{"compound": "amorphous InGaZnO4 of low density (5.53 g/cm³)", "system": "Ga atom (bonded to 4 O; 2.60 Å from the defect) at interstitial H (charge -1; as H on metal; nearest metals Ga at 1.5 Å, Ga at 2.5 Å, Ga at 2.6 Å, Zn at 3.2 Å and Ga at 3.4 Å)", "method": "DFT-r2SCAN", "remark": "such values missed their lab check; a learned potential made the glass; usually not the lowest form at this charge; includes a lasting rearrangement of the glass", "quadrupole coupling C_Q of ⁷¹Ga [MHz]": -9.7, "field-gradient asymmetry η": 0.41}